1. monoclinic zirconia, Zr(i), charge +4: r²SCAN Bader charge of Zr (one atom 0.0 Å from the defect's centre) 2.44 e, Bader charge of O (mean over 2 atoms 2.0 Å from the defect's centre) -1.30 e, Bader charge of O (mean over 2 atoms 2.1 Å from the defect's centre) -1.33 e, Bader charge of O (one atom 2.2 Å from the defect's centre) -1.34 e, Bader charge of O (one atom 2.4 Å from the defect's centre) -1.37 e, Bader charge of O (one atom 2.5 Å from the defect's centre) -1.37 e